Computed values

[PBEsol] substitutional B on the Si site at the Si-terminated CoSi2(111)/N-terminated WC-type TaN(0001) coincidence interface, solute coverage 1 atom per 0.86 nm², 7:12 coincidence cell, 10.9° rotation, TaN strained -2.2% and -2.2% (remark: the same calculation in r2SCAN missed its lab check; an idealized interface, with no sites tried inside the TaN; a lower structure may exist; the clean interface may be only metastable; the conductor would break within itself first; the fracture surfaces are metastable): Rice-Wang change in cleavage work per impurity atom (negative when embrittling), impurity left on the TaN side of the cleaved interface = -1.10 eV
[PBEsol] Mn substituting for Ni at the (101) twin boundary in MnP-type NiSi, one solute atom per 1.01 nm² (remark: not checked against measurements; the fracture surfaces are metastable): Rice-Wang strengthening energy per solute atom (positive = strengthening, negative = embrittling), solute in its most stable site on either fracture surface = -0.34 eV
[r2SCAN] Ge segregant at the Σ3 (112)[1-10] STGB in bcc Mo, 1 solute atom per 0.73 nm² (remark: only its sign was checked against measurements): Rice-Wang strengthening energy per solute atom (positive = strengthening, negative = embrittling), solute in its most stable site on either fracture surface = -1.69 eV, segregation-induced change in ideal work of fracture per unit area, solute at its most stable site on either fracture surface = -0.37 J m-2
[PBEsol] Cl_Si substitutional defect at the (103) symmetric [010]-tilt grain boundary in C11b MoSi2, 1 solute atom per 0.99 nm² (remark: not checked against measurements): solute-induced change in the work of separation per solute atom in the Rice-Wang model, solute staying where cleavage leaves it (negative = embrittling) = -3.10 eV
[RPBE] C at the Σ7 (0001) twist grain boundary in hcp Ru, one solute atom per 1.33 nm² (remark: only its sign in r2SCAN was checked against measurements): Rice-Wang strengthening energy per solute atom (positive = strengthening, negative = embrittling), solute in its most stable site on either fracture surface = -0.32 eV
[r2SCAN] B substituting for Si at the coincidence interface of C54 TiSi2(001) with Si-terminated 3C-SiC(111), one solute atom per 0.59 nm², matched at 3:7 surface cells, rotated by 10.7°, SiC strained by 1.6% and 1%, with a the shortest axis and c the longest (remark: this method missed its lab check; an idealized interface, with no sites tried inside the SiC): Rice-Wang change in cleavage work per impurity atom (negative when embrittling), impurity left on the TiSi2 side of the cleaved interface = -0.71 eV, shift in the work of separation per unit interface area due to segregation, for cleavage leaving the solute on TiSi2 = -0.19 J m-2
[r2SCAN] Si substituting for Al at the coincidence interface of Al3Sc(111) with Ru(0001), one solute atom per 0.87 nm², matched at 3:13 surface cells, rotated by 16.1°, Ru strained by 2.7% and 2.7% (remark: this method missed its lab check; an idealized interface, with no sites tried inside the Ru; the conductor would break within itself first): ΔW_sep per solute atom (Rice-Wang), solute on the Ru fracture surface, negative for embrittlement = 0.02 eV, W_sep(segregated) − W_sep(clean), solute on the Ru free surface = 0.00 J m-2
[RPBE] Ru at the coincidence interface of Cu(111) with bcc Ta(110), one solute atom per 0.78 nm², matched at 14:10 surface cells, rotated by 10.2°, Ta strained by 3.1% and -2.7% (remark: the same calculation in r2SCAN missed its lab check; an idealized interface, with no sites tried inside the Ta; the conductor would break within itself first): ΔW_sep per solute atom (Rice-Wang), solute on the Cu fracture surface, negative for embrittlement = 1.30 eV
[r2SCAN] chlorine atom replacing rhodium at the Σ3 [1-10](112) symmetric tilt grain boundary in RhAl of CsCl type, 1 solute atom per 0.87 nm² (remark: not checked against measurements): Rice-Wang strengthening energy per solute atom (positive = strengthening, negative = embrittling), solute in its most stable site on either fracture surface = -4.81 eV, segregation-induced change in ideal work of fracture per unit area, solute at its most stable site on either fracture surface = -0.89 J m-2, free-surface segregation energy ΔE_seg^FS in RhAl, relative to the solute on a substitutional bulk site, for the most stable site on either fracture surface (negative = segregation favored) = -6.49 eV
[PBEsol] P substituting for Ir at the metastable form of the coincidence interface of IrAl(110) with O-terminated α-quartz SiO2(0001), solute coverage 1 atom per 1.27 nm², 10:6 coincidence cell, 0° rotation, SiO2 strained 1.4% and -0.6% (remark: the same calculation in r2SCAN missed its lab check; an idealized interface, with no sites tried inside the SiO2; the partner has distorted; the clean interface may be only metastable; the conductor would break within itself first; the fracture surfaces are metastable; the bare oxygen-rich face may have a lower form): Rice-Wang change in cleavage work per impurity atom (negative when embrittling), impurity left on the IrAl side of the cleaved interface = 0.39 eV
[RPBE] Sn segregant at the Ti-terminated Mo(110)/TiN(111) coincidence interface, solute coverage 1 atom per 0.98 nm², 14:13 coincidence cell, 0.8° rotation, TiN strained 0.2% and -2.7% (remark: the same calculation in r2SCAN missed its lab check; an idealized interface, with no sites tried inside the TiN): Rice-Wang change in cleavage work per impurity atom (negative when embrittling), impurity left on the TiN side of the cleaved interface = -1.08 eV
[RPBE] P at the coincidence interface of Ru(0001) with β-Si3N4(0001), one solute atom per 1.58 nm², matched at 25:3 surface cells, rotated by 30°, Si3N4 strained by 2.6% and 2.6% (remark: the same calculation in r2SCAN missed its lab check; an idealized interface, with no sites tried inside the Si3N4; includes a transfer of charge that parted faces wouldn't have): Rice-Wang change in cleavage work per impurity atom (negative when embrittling), impurity left on the Si3N4 side of the cleaved interface = 1.28 eV